LDA predicts that ordered W0.5Mo0.5S2 (P-6m2) (+3.6% uniaxial deformation along [0001]) has an energy difference ΔE with respect to the unstrained lattice of 2.278 meV/atom and a longitudinal stress in uniaxial tension (+) or compression (−) of 1.300 GPa. PBE gives 2H-Si0.5Ge0.5 a polycrystalline longitudinal sound velocity of 6.254 km/s, an aggregate shear-wave velocity VS of 3.812 km/s and a Debye temperature from elastic wave velocities of 446.9 K.